Q: What does HSE06@PBE give for the (010) In2GaP2As surface in Imm2, #44 (6.1 Å thick)?
A: The calculated band gap is 0.94 eV.

Q: What does r2SCAN give for Li2MnTa3O8 in R3m?
A: The net magnetic moment is 0.32 μB per atom.

Q: What does PBE+D3(BJ) give for rock-salt MgSe in Fm-3m, #225?
A: The calculated widest gap near the Fermi level is 1.700 eV and the calculated gap between filled and empty levels is 1.700 eV.
When MgSe (zincblende, F-43m) is measured, the band gap is 4.0 eV.

Q: What does r2SCAN give for the (11-20) ordered In0.6Ga0.4P0.4As0.6 surface in R3m, #160 (6.2 Å thick)?
A: The ionization potential is 5.31 eV.

Task: estimate the HSEsol result for Y3TiO6 in P-62m.
Answer: largest spin moment on one atom 0.724 μB

Q: What does PBE+rVV10L give for the (110) AuIn surface in P4/mmm, #123 (5.3 Å thick)?
A: The density of states within about 0.2 eV of the Fermi level is 0.411 states/eV per atom.

Task: estimate the PBEsol result for MgPbHfTiO6 in R3m (remark: doubtful: it includes the strain energy of another functional's geometry).
Answer: energy of mixing from Pb2HfTiO6 and Mg2HfTiO6 in the R3m structure 12.49 meV/atom

Q: What does PBEsol give for neutral V_N (next to 3 Nb and 3 Ta) in ZrTa2Nb3N6 in Cm, #8 (36 atoms per supercell, pure elements as reference)?
A: The formation energy is 2.89 eV.

Task: estimate the EAM (force field) result for the (110) Fe2CoAu surface in Pmmm, #47 (4.3 Å thick).
Answer: surface energy 1.45 J/m²

Q: What does r2SCAN+rVV10+SOC give for Sc5InN6 in C2/m, #12?
A: The calculated widest gap near the Fermi level is 0.974 eV and the calculated gap between filled and empty levels is 0.974 eV.

Task: estimate the LAK result for the (110) rock-salt CdO surface (10.1 Å thick).
Answer: work function 5.16 eV

Task: estimate the LDA result for the (11-20) alpha-LiGaO2 surface (8.7 Å thick).
Answer: electron affinity 3.51 eV

Q: What does r2SCAN+D3(BJ) give for P2Se3 in P21/c?
A: The calculated band gap is 1.61 eV.

Q: What does PBE0@PBE give for ordered Na0.5Li0.5NbO3 in R3, #146?
A: The calculated band gap is 5.76 eV.

Task: estimate the r2SCAN result for B_C in Li2CSe3 in P63/mcm, #193 (x_B = 25%) (remark: doubtful).
Answer: density of states within about 0.4 eV of the Fermi level 0.208 states/eV per atom

Q: What does PBE give for the (0001) surface of A-type Eu2O3 in P-3m1 (11.9 Å film)?
A: The mean distance to the nearest neighbour is 2.344 Å, the distance between the film's outermost nuclei is 10.15 Å and the shortest distance between two atoms is 2.274 Å.